Computed values

When the gas-phase reaction GeMe3(nBu) → GeMe3 + nBu is calculated with ωB97M(2)//PBE0-D3(BJ), the bond strength as the dissociation enthalpy at T = 298 K is 331.7 kJ mol⁻¹. We ran r2SCAN+rVV10 on wurtzite AlN with Zn on 12.5% of the cation sites and Ti on 12.5% of the cation sites (stress-free, one quasi-random Al36Zn6Ti6N48 cell, uniform polarization reversal through the layered hexagonal structure) and found that its mean anion displacement relative to the cations is 1.159 Å and its effective charge per anion over the polarization reversal path is -3.00 e. We ran rev-vdW-DF2 on the bond scission of adsorbed CH3NH that gives CH3N* and H* on ruthenium (10-11) (remark: not checked against measurements) and found that its surface reaction energy ΔE, each adsorbate in its own cell is -0.81 eV. We ran r2SCAN-D4//PBE0-D3(BJ) on the gas-phase reaction W(NH2)5 → W(NH2)4 + NH2 (remark: not checked against measurements; a ground state's spin is unsure) and found that its bond strength as the dissociation enthalpy at T = 298 K is 342.9 kJ mol⁻¹.